* CrFeSi2 (No. 225): GGA-PBEsol net magnetic moment μ 0.3 μB per atom